Compound  Space group  Case  Functional  Energy difference ΔE with respect to the unstrained lattice [meV per atom]  Mean in-plane stress (negative in compression) [GPa]
TiNbRu4Al2  P4/mmm  +2% biaxial strain in the (001) plane  PET-OMAD-S (machine-learned potential)  14.16  7.922